Calculated properties

rev-vdW-DF2 gives NH2 adsorbed on bare Mo(110) (coverage 0.89 per nm², intact) a minimum N-Mo distance between adsorbate N and surface Mo of 2.17 Å.